Simulation summary

At the r²SCAN+DMFT at 600 K with no U on the anions level, HfVO$_4$ [C2/m, No. 12] shows a photon energy at which an insulator's DMFT absorption coefficient reaches 5 μm⁻¹ of 3.8 eV, a DMFT solar absorptance of an insulating film 200 nm thick of 27 %, an α$_{DMFT}$(λ = 633 nm) of 1.1 per μm and a R(633 nm) from DMFT of 13 %.
At the PBEsol+DMFT at 600 K with no U on the anions level, Bi2Fe4O9 [Pbam] shows a photon energy at which an insulator's DMFT absorption coefficient reaches 5 μm⁻¹ of 2.6 eV, an α$_{DMFT}$(λ = 633 nm) of 1.3 per μm, a R(633 nm) from DMFT of 16 %, a paramagnetic band gap in the DMFT optical calculation of 1.6 eV and a share of incident solar energy absorbed by a 200 nm thin film in DMFT of 24 %. Experiment gives Bi2Fe4O9 (Pbam) a band gap of 2.1 eV (approximate value).
At the r²SCAN+DMFT at 600 K with no U on the anions level, wolframite-type NiWO$_4$ shows a photon energy at which an insulator's DMFT absorption coefficient reaches 5 μm⁻¹ of 3.4 eV, a DMFT solar absorptance of an insulating film 200 nm thick of 3 %, an α$_{DMFT}$(λ = 633 nm) of 0.0 per μm, a R(633 nm) from DMFT of 17 % and a paramagnetic band gap in the DMFT optical calculation of 3.2 eV. Experiment gives it a band gap of 2.97 eV (wolframite).
At the PBEsol+DMFT at 600 K with no U on the anions level, clinopyroxene SrCoGe$_2$O$_6$ shows a photon energy at which an insulator's DMFT absorption coefficient reaches 5 μm⁻¹ of 3.6 eV, an α$_{DMFT}$(λ = 633 nm) of 0.1 per μm, a R(633 nm) from DMFT of 11 %, a paramagnetic band gap in the DMFT optical calculation of 1.5 eV and a DMFT solar absorptance of an insulating film 200 nm thick of 5 %.
At the PBEsol+DMFT at 600 K with no U on the anions level, Fe$_2$O(BO$_3$) [P2$_1$/c, No. 14] (remark: with a gap that is probably too wide) shows a photon energy at which an insulator's DMFT absorption coefficient reaches 5 μm⁻¹ of 4.0 eV, an α$_{DMFT}$(λ = 633 nm) of 0.0 per μm, a R(633 nm) from DMFT of 9 %, a paramagnetic band gap in the DMFT optical calculation of 2.8 eV and a share of incident solar energy absorbed by a 200 nm thin film in DMFT of 1.7 %.
According to r²SCAN+DMFT at 600 K with no U on the anions, DyCrTeO$_6$ [P$\bar{3}$1c, No. 163] (remark: 4f levels left out) has a photon energy at which an insulator's DMFT absorption coefficient reaches 5 μm⁻¹ of 3.7 eV, a DMFT solar absorptance of an insulating film 200 nm thick of 11 %, an α$_{DMFT}$(λ = 633 nm) of 0.0 per μm, a R(633 nm) from DMFT of 14 % and a paramagnetic band gap in the DMFT optical calculation of 2.3 eV.
At the PBEsol+DMFT at 600 K with no U on the anions level, La$_2$FeGaO$_6$ [P2$_1$/c, No. 14] shows a photon energy at which an insulator's DMFT absorption coefficient reaches 5 μm⁻¹ of 4.0 eV, an α$_{DMFT}$(λ = 633 nm) of 0.0 per μm, a R(633 nm) from DMFT of 15 %, a paramagnetic band gap in the DMFT optical calculation of 2.9 eV and a share of incident solar energy absorbed by a 200 nm thin film in DMFT of 1.5 %.
At the PBEsol+DMFT at 600 K with no U on the anions level, CdFe$_2$(AsO$_4$)$_2$(OH)$_2$ [P2$_1$/c, No. 14] shows a photon energy at which an insulator's DMFT absorption coefficient reaches 5 μm⁻¹ of 3.7 eV, an α$_{DMFT}$(λ = 633 nm) of 0.0 per μm, a R(633 nm) from DMFT of 10 %, a paramagnetic band gap in the DMFT optical calculation of 2.2 eV and a DMFT solar absorptance of an insulating film 200 nm thick of 3 %.
According to PBEsol+DMFT at 600 K with no U on the anions, BaCo(PO4)F [P212121] has a photon energy at which an insulator's DMFT absorption coefficient reaches 5 μm⁻¹ of 5.8 eV, an α$_{DMFT}$(λ = 633 nm) of 0.0 per μm, a R(633 nm) from DMFT of 8 %, a paramagnetic band gap in the DMFT optical calculation of 3.8 eV and a share of incident solar energy absorbed by a 200 nm thin film in DMFT of 0.0 %.
At the PBEsol+DMFT at 600 K with no U on the anions level, MnAlSnO$_5$ [Pnnm, No. 58] shows a photon energy at which an insulator's DMFT absorption coefficient reaches 5 μm⁻¹ of 3.5 eV, an α$_{DMFT}$(λ = 633 nm) of 0.8 per μm, a R(633 nm) from DMFT of 12 %, a paramagnetic band gap in the DMFT optical calculation of 1.8 eV and a DMFT solar absorptance of an insulating film 200 nm thick of 14 %.
According to r²SCAN+DMFT at 600 K with no U on the anions, La$_5$V$_2$O$_{12}$ [C2, No. 5] has a photon energy at which an insulator's DMFT absorption coefficient reaches 5 μm⁻¹ of 3.2 eV, a DMFT solar absorptance of an insulating film 200 nm thick of 13 %, an α$_{DMFT}$(λ = 633 nm) of 0.1 per μm and a R(633 nm) from DMFT of 15 %.
According to r²SCAN+DMFT at 600 K with no U on the anions, SrV$_2$O$_6$ [Pnma, No. 62] has a photon energy at which an insulator's DMFT absorption coefficient reaches 5 μm⁻¹ of 3.3 eV, a share of incident solar energy absorbed by a 200 nm thin film in DMFT of 2.7 %, an α$_{DMFT}$(λ = 633 nm) of 0.0 per μm, a R(633 nm) from DMFT of 16 % and a paramagnetic band gap in the DMFT optical calculation of 3.3 eV.